Calculated properties

Calculations on chromium monogermanide (CrGe) [Pnma, #62] with r²SCAN yield a density of 6.82 g/cm³, an energy above competing phases of 79 meV/atom, a cohesive energy of 3.61 eV/atom and a states at Fermi level of 0.57 per eV per atom.
Calculations on CrFeAlB2 [Cmcm, #63] with r²SCAN yield a density of 5.62 g/cm³, an energy above competing phases of 13 meV/atom, a cohesive energy of 5.16 eV/atom and a states at Fermi level of 0.18 per eV per atom.
With r²SCAN, we obtain for LaPtAl3 [I4mm, #107] a density of 6.75 g/cm³, an energy above competing phases of -17 meV/atom, a cohesive energy of 5.00 eV/atom and a states at Fermi level of 0.48 per eV per atom.
Calculations on magnesium chloride (MgCl2) [Pa-3, #205] with r2SCAN+rVV10 yield a density of 2.63 g/cm³ and a cohesive energy of 3.61 eV/atom. In experiments on MgCl2 (R-3m), the cohesive energy is 3.54 eV per atom (heats of formation). In experiments on MgCl2 (hexagonal, R-3m), the density is 2.325 g/cm³ (observed).
Calculations on Mn2SiO5 [C2/c, #15] with r²SCAN yield a density of 4.05 g/cm³, an energy above competing phases of 57 meV/atom and a cohesive energy of 5.54 eV/atom.
With r²SCAN, we obtain for V4GeB4C [R3m] a density of 5.91 g/cm³, an energy above competing phases of 95 meV/atom, a cohesive energy of 6.13 eV/atom and a states at Fermi level of 0.53 per eV per atom.
Calculations on LiGaGe2N4 [P21, #4] with r²SCAN yield a density of 5.24 g/cm³, an energy above competing phases of 3 meV/atom and a cohesive energy of 4.42 eV/atom.
Calculations on TiCuSn [P63/mmc] with r²SCAN yield a density of 7.67 g/cm³, an energy above competing phases of 12 meV/atom, a cohesive energy of 4.18 eV/atom and a states at Fermi level of 0.40 per eV per atom.
With r2SCAN+U+rVV10, we obtain for Na3MnF6 [P21/c] a density of 3.25 g/cm³ and an energy above competing phases of -5 meV/atom.
With r²SCAN, we obtain for CsCu4Se3 [P4/mmm, #123] a density of 6.14 g/cm³, an energy above competing phases of 20 meV/atom, a cohesive energy of 3.44 eV/atom and a states at Fermi level of 0.45 per eV per atom.
Calculations on CrS [P42/mmc] with r²SCAN yield a density of 3.46 g/cm³, an energy above competing phases of 109 meV/atom and a cohesive energy of 4.01 eV/atom. In experiments on CrS (monoclinic, C2/c), the density is 4.09 g/cm³ (theoretical density). In experiments on CrS (phase not stated), the cohesive energy is 824 kJ/mol (heats of formation).
With r²SCAN, we obtain for RbMo3Se3 [P63/m, #176] a density of 5.86 g/cm³ and an energy above competing phases of -83 meV/atom.
Calculations on RuSeS [Pca21, #29] with r²SCAN yield a density of 7.20 g/cm³ and a cohesive energy of 4.52 eV/atom.
Calculations on Y3CoAl3Si2 [P-62m, #189] with r²SCAN yield a density of 4.55 g/cm³, an energy above competing phases of -11 meV/atom, a cohesive energy of 4.86 eV/atom and a states at Fermi level of 0.26 per eV per atom.
With r²SCAN, we obtain for TaV6Ir [Pm-3, #200] a density of 10.01 g/cm³, an energy above competing phases of 119 meV/atom, a cohesive energy of 5.60 eV/atom and a states at Fermi level of 1.07 per eV per atom.
With r²SCAN, we obtain for CaCd2Fe(SO4)4 [Pm] a density of 4.00 g/cm³, an energy above competing phases of 25 meV/atom and a cohesive energy of 4.46 eV/atom.
With r2SCAN+rVV10, we obtain for CoNpTe [F-43m, #216] a density of 11.24 g/cm³, an energy above competing phases of 304 meV/atom and a cohesive energy of 4.67 eV/atom.
Calculations on TiRuAs [Pnma, #62] with r²SCAN yield a density of 8.29 g/cm³, an energy above competing phases of 16 meV/atom, a cohesive energy of 5.39 eV/atom and a states at Fermi level of 0.75 per eV per atom.
With GGA-PBE, we obtain for Li2CoSnS4 [Pc, #7] a density of 3.09 g/cm³, an energy above competing phases of 73 meV/atom and a cohesive energy of 3.69 eV/atom. As measured, Li2CoSnS4 (Pc) has a density of 3.139 g/cm³ (monoclinic, calculated from X-ray cell).
Calculations on Lu2MgGe2 [P4/mbm, #127] with r²SCAN yield a density of 8.27 g/cm³, an energy above competing phases of -38 meV/atom, a cohesive energy of 4.41 eV/atom and a states at Fermi level of 0.24 per eV per atom.
With r2SCAN+rVV10, we obtain for TaNI2 [Imm2, #44] a density of 6.72 g/cm³, an energy above competing phases of 427 meV/atom and a cohesive energy of 4.43 eV/atom.
Calculations on Tl2PbSb2O5 [Cm] (no spin) with vdW-DF-cx yield a density of 7.33 g/cm³.
With r²SCAN, we obtain for sodium calcium orthosilicate (Na2CaSiO4) [P21/m, #11] a density of 2.98 g/cm³ and a cohesive energy of 5.26 eV/atom. When Na2CaSiO4 (isometric, P213) is measured, the density is 2.79 g/cm³.
Calculations on KTiTaO5 [C2/m, #12] with r²SCAN yield a density of 5.06 g/cm³ and a cohesive energy of 6.52 eV/atom.